At the r2SCAN level, PtCu3 [R-3m, rhombohedral] (at the lattice parameters of PtNi3) (remark: without LO-TO splitting) shows a highest Γ-point phonon frequency of 281 1/cm. At the r2SCAN level, NiIr7 [Fm-3m, cubic] (remark: without LO-TO splitting) shows a highest Γ-point phonon frequency of 215 1/cm. According to optPBE-vdW, Ga3AlP2Sb2 [P3m1] (-2% uniaxial strain along [11-20]) has a calculated VBM–CBM gap of 0.00 eV. At the HSE06 level, CsBa2O6At [R-3, rhombohedral] shows a calculated VBM–CBM gap of 3.02 eV. At the r2SCAN level, MgCu2GeTe4 [I-42m] (at 4 GPa) shows a lattice parameter a of 6.037 Å, a lattice parameter c of 11.67 Å, a ρ of 5.737 g/cm3, a mean distance to the closest neighbouring atom of 2.552 Å, a shortest bond length from Ge to its first coordination sphere of 2.586 Å and a distance from Ge to its farthest first-shell neighbor of 2.586 Å. At the optB88-vdW level, IrPt2Ag [Pmmm] (remark: without LO-TO splitting) shows a highest Γ-point phonon frequency of 182 1/cm. According to r2SCAN+rVV10, aluminum monotelluride (AlTe) [R-3m, rhombohedral] ((0001) biaxial strain, ε = +1.5%) has a strain-induced change in total energy of 3.749 meV per atom and a direction-averaged in-plane stress σ_ip (positive for tension) of 1.261 GPa. At the r2SCAN level, BaSrPt2Ge6 [Amm2, orthorhombic] shows a density of states N(E) averaged over approximately E_F ± 0.4 eV of 0.317 states/eV per atom, a highest zone-center phonon frequency of the computed cell of 232.5 1/cm and a mixing energy relative to BaPtGe3 and SrPtGe3 in the I4mm structure of 2.390 meV per atom. At the PBEsol level, B1 cadmium(II) sulfide (-1% uniaxial strain parallel to [111]) (remark: doubtful: the gap is so narrow that the bands may be crossed or inverted) shows a calculated VBM–CBM gap of 0.06 eV. Experiment gives unstrained CdS (P63mc) a band gap of 2.4 eV (bulk). At the PBEsol+DMFT level, L12 TaCo3 shows a largest local d moment surviving at long times in the paramagnet of 0.214 μ_B, a largest instantaneous d-shell magnetic moment of 1.439 μ_B and a ratio of the quasiparticle effective mass to the band mass of 1.480. According to SevenNet-l3i5 (machine-learned potential), RbCsHg2As2 [P-3m1] has a bulk modulus K of 23 GPa. According to PBEsol, Ge7C [Cm] (on the lattice of Si7C) has a density of states N(E) averaged over approximately E_F ± 0.2 eV of 0.114 states/eV per atom.